First-principles data

DFT-PBEsol predicts that Ti5MnPt6 (Immm) (remark: without LO-TO splitting) has an ω$_{max}$(Γ) of 296 cm⁻¹.

MACE-MPA-0+D3(BJ) (machine-learned potential) predicts that LuSbI$_6$ (C2) (remark: without LO-TO splitting) has an ω$_{max}$(Γ) of 160 cm⁻¹.

PET-MAD-S 1.6 (machine-learned potential) gives Sc$_3$Sb$_2$Te (C2/m) (remark: without LO-TO splitting) an ω$_{max}$(Γ) of 201 cm⁻¹.

PET-OMat-S (machine-learned potential) predicts that Zr3S (I-4) (remark: without LO-TO splitting) has an ω$_{max}$(Γ) of 282 cm⁻¹.

SevenNet-l3i5 (machine-learned potential) predicts that Fe$_4$PdNi$_5$ (Pmmm) (remark: without LO-TO splitting) has an ω$_{max}$(Γ) of 252 cm⁻¹.

MEAM (force field) predicts that MnFe$_3$Ni$_2$ (C2/m) (remark: without LO-TO splitting) has an ω$_{max}$(Γ) of 274 cm⁻¹.

MACE-MPA-0+D3(BJ) (machine-learned potential) predicts that InGaAl2O6 (C2/c) (remark: without LO-TO splitting) has an ω$_{max}$(Γ) of 844 cm⁻¹.

DFT-PBEsol gives Li$_4$SrBi$_2$ (R$\bar{3}$m) (remark: without LO-TO splitting) an ω$_{max}$(Γ) of 367 cm⁻¹.

DFT-PBEsol predicts that RbKSe$_5$ (Cm) (remark: without LO-TO splitting) has an ω$_{max}$(Γ) of 242 cm⁻¹.

DFT-PBEsol predicts that ZrTiNbN3 (C2/c) (remark: without LO-TO splitting) has an ω$_{max}$(Γ) of 614 cm⁻¹.

DFT-PBEsol predicts that FrKCl$_2$ (R$\bar{3}$m) (remark: without LO-TO splitting) has an ω$_{max}$(Γ) of 143 cm⁻¹.

DFT-PBEsol gives LaIrSbO (P4/nmm) (remark: without LO-TO splitting) an ω$_{max}$(Γ) of 379 cm⁻¹.

PET-OMat-S (machine-learned potential) predicts that ScTi$_5$Co$_6$ (Immm) (remark: without LO-TO splitting) has an ω$_{max}$(Γ) of 308 cm⁻¹.

DFT-PBEsol gives Cu$_8$Al (I4/mmm) (remark: without LO-TO splitting) an ω$_{max}$(Γ) of 304 cm⁻¹.

DFT-PBEsol predicts that BaZnAl$_2$ (R$\bar{3}$m) (remark: without LO-TO splitting) has an ω$_{max}$(Γ) of 255 cm⁻¹.

SevenNet-0 (machine-learned potential) predicts that Sc$_4$Pt$_2$Ag (R$\bar{3}$m) (remark: without LO-TO splitting) has an ω$_{max}$(Γ) of 211 cm⁻¹.